At the r2SCAN meta-GGA level, orthorhombic ZnNi3 (Pmmn, no. 59) shows a field gradient Vzz (Zn) of 0.37 ×10²¹ V/m², a field gradient's asymmetry (Zn) of 0.26, a quadrupole coupling size (Zn) of 1.09 MHz and a highest NQR line (Zn) of 0.324 MHz. At the r2SCAN+rVV10 level, monoclinic C9H13ClN2O6 (P21, no. 4) shows a field gradient Vzz (Cl) of 1.63 ×10²¹ V/m², a field gradient's asymmetry (Cl) of 0.94, a quadrupole coupling size (Cl) of 3.21 MHz and a highest NQR line (Cl) of 1.83 MHz. At the r2SCAN+rVV10 level, hexagonal CuRhMg2Ba4 (P-6m2, no. 187) shows a field gradient Vzz (Rh) of 3.48 ×10²¹ V/m², a field gradient's asymmetry (Rh) of 0.00, a field gradient Vzz (Cu) of 1.94 ×10²¹ V/m², a field gradient's asymmetry (Cu) of 0.00, a quadrupole coupling size (Cu) of 10.3 MHz and a highest NQR line (Cu) of 5.16 MHz. At the r2SCAN meta-GGA level, Nd2(CO3)3 (I213) shows a field gradient Vzz (C) of 2.96 ×10²¹ V/m² and a field gradient's asymmetry (C) of 0.09.